DFT results

formula & symmetry & system & method & remark & result \\
\hline
BaMg5Ga2 & #71 & - & vdW-DF-cx & - & density of states within about 0.4 eV of the Fermi level 0.400 states/eV per atom \\
CoSe2 & #164 & two-dimensional (2D) nanosheet, 1 monolayer & HSE & - & work function 6.25 eV \\
TaPd2Cu & #123 & - & EAM (force field) & - & volume 15.1 Å³ per atom \\
CoNiSi4(100) slab & #59 & 7.5 Å thick layer & r²SCAN & - & mean distance to the nearest neighbour 2.300 Å; distance between the film's outermost nuclei 5.782 Å; shortest distance between two atoms 2.278 Å \\
TiNb2Cu(110) slab & #99 & 4.6 Å thick layer & optB88-vdW & - & density of states within about 0.2 eV of the Fermi level 1.072 states/eV per atom \\
Ba4Mn3NiAs4N2 & P1 & - & MACE-MPA-0 (machine-learned potential) & - & elastic Debye temperature 244.3 K \\
RbK2Mn2F7 & #139 & - & HSE & not the ground state & calculated widest gap near the Fermi level 3.982 eV; calculated gap between filled and empty levels 3.982 eV; largest spin moment on one atom 4.441 μB \\
Ca3Mg4 & #176 & - & r²SCAN & - & lattice constant a 9.517 Å; lattice constant c 5.453 Å \\
BaSr5O6 & #12 & - & HSE & - & calculated widest gap near the Fermi level 4.448 eV; calculated gap between filled and empty levels 4.448 eV \\
TlSe-type TlS(100) slab & - & 11.5 Å thick layer & HSE & - & ionization potential 6.15 eV \\
Ba2Sr2Se3Te & #139 & - & PET-OMAD-S (machine-learned potential) & - & elastic constant C44 14.60 GPa; highest zone-centre vibration of the computed cell 150.9 cm⁻¹; energy of mixing from Ba4Se3Te and Sr4Se3Te in the I4/mmm structure 36.66 meV/atom; Poisson's ratio (Hill average) 0.265; longitudinal speed of sound in a polycrystal 3.731 km/s; transverse speed of sound in a polycrystal 2.109 km/s \\
BaSrGa2Al2 & #99 & - & HSE & - & density of states within about 0.4 eV of the Fermi level 0.230 states/eV per atom \\
Sr3SiO5 & #140 & substitutional Pb impurity at the Sr site (Pb_Sr) (10-fold site), 1 in every 12 substituted & SCAN & doubtful: it includes the strain energy of another functional's geometry & substitution energy 4.56 eV \\
Ca2ScAg3 & #123 & - & rSCAN & doubtful: it includes the strain energy of another functional's geometry & energy of formation -0.27 eV per atom \\
Ti5Se4 & I4/m & - & BEEF-vdW & - & density of states within about 0.4 eV of the Fermi level 0.801 states/eV per atom \\
Ba2YAuO6 & Fm-3m & - & DD-RSH-CAM & - & calculated widest gap near the Fermi level 4.494 eV; calculated gap between filled and empty levels 4.494 eV \\
Hf4CN & #65 & - & LDA & - & density of states within about 0.2 eV of the Fermi level 0.504 states/eV per atom \\
TiSnS4 & #156 & - & rev-vdW-DF2 & - & calculated widest gap near the Fermi level 0.359 eV; calculated gap between filled and empty levels 0.359 eV \\
CaPdAgSi2(100) slab & #119 & 8.4 Å thick layer & HSEsol & doubtful & density of states within about 0.2 eV of the Fermi level 0.371 states/eV per atom \\
CdHg2STe2 & #36 & - & PET-OMat-S (machine-learned potential) & - & bulk modulus 38 GPa \\
Sc2RhGa8 & P4/mmm & neutral Ga vacancy (site 1 of 3), 33-atom cell & MS-B86bl & - & density of states within about 0.4 eV of the Fermi level 0.321 states/eV per atom \\
Sc6Ga2N(111) slab & #225 & 10.0 Å thick layer & PET-MAD-S 1.6 (machine-learned potential) & - & surface energy 1.38 J/m² \\
wurtzite BP(10-10) slab & - & 16.5 Å thick layer & r²SCAN & - & ionization potential 5.05 eV \\
RbNa2NiO2 & I4/mmm & (100) surface, 9.3 Å film & HSE & - & ionization potential 3.10 eV \\